Computed values

| formula | symmetry | case | method | lowest ω_opt(Γ) (< 0 if imaginary) [1/cm] |
|---|---|---|---|---|
| In3Ga3P4Sb2 | No. 156 | constrained to the In3Ga3As4Sb2 lattice | r²SCAN | 30.09 |
| Na2AcYS4 | No. 10 | under an applied pressure of 4.5 GPa | GGA-PBEsol | 58.83 |